First-principles data

According to r2SCAN+rVV10, one N2 molecule on free-standing monolayer 1H-MoS2 with a vacancy of one Mo and three of its S neighbours (cut from the upper face) (at its physisorption minimum on the upper side) (remark: the defect has reconstructed, with an atom moved to another site) has a N-N bond length in the molecule of 1.099 Å, a maximum displacement d_max of any atom in the sheet of 0.02 Å and a total spin moment Ms of 0.00 μB.